Within r2SCAN+rVV10, a P4mm PbZr₀.₅Ti₀.₅O₃(001) slab between two IrO₂-terminated SrIrO₃(001) electrodes held at the same potential (17 cation planes thick, ending in PbO, ordered alloy, cubic perovskite SrIrO3 strained to fit the film, abrupt single-domain model) (remark: not checked against measurements; sensitive to spin) is found to have an electric flux density D at mid-thickness of the film of 74.4 μC/cm2. Within scalar-relativistic r2SCAN, the isolated neutral B–I diatomic system (lowest electronic state found) is found to have an E_HOMO at R = 0.5 Å of -1.31 eV, an E_HOMO at R = 0.6 Å of -2.30 eV, an E_HOMO at R = 0.7 Å of -1.98 eV, an E_HOMO at R = 0.8 Å of -2.32 eV, an E_HOMO at R = 0.9 Å of -2.74 eV and an E_HOMO at R = 1 Å of -2.69 eV. Within r2SCAN+rVV10, an unsupported (112̄0) slab of corundum-type α-Ga₂O₃ (space group R3̄c) containing 7 cation layers (indexed on a 5.0 × 5.0 × 13.4 Å cell, bare) (remark: not checked against measurements) is found to have a mean cation Bader charge Q_B in cation layer 1 from the surface, averaged over the upper and lower faces of 1.91 e, a mean cation Bader charge Q_B in cation layer 2 from the surface, averaged over the upper and lower faces of 1.97 e, a mean cation Bader charge Q_B in cation layer 3 from the surface, averaged over the upper and lower faces of 1.98 e and a mean cation Bader charge Q_B in cation layer 4 from the surface, averaged over the upper and lower faces of 1.98 e. a freestanding (111)-oriented monoclinic HfO₂ (P21/c) thin film with a thickness of 5 cation layers (with 4 × (O added as a peroxide) on each face per 49 Å² cell) was studied in r2SCAN+rVV10 (remark: not checked against measurements), where its average bond length of 3-fold coordinated surface O equals 2.05 Å, its average q_Bader of surface O bound to 3 cations equals -1.27 e, its average bond length of 4-fold coordinated surface O equals 2.22 Å, its average q_Bader of surface O bound to 4 cations equals -1.35 e, its mean bond length of peroxide O bound to 1 cation (at the surface) equals 2.05 Å and its mean Bader charge of peroxide O bound to 1 cation (at the surface) equals -0.56 e.